Simulation summary

* NaLaTa2O7 (space group P4/mmm): DFT (PBEsol) density ρ 6.468 g cm⁻³, average nearest-neighbor distance 2.101 Å, unit-cell edge length a 3.849 Å, c 11.02 Å, ⟨dNN⟩ (Na site, 8-fold coordination) 3.073 Å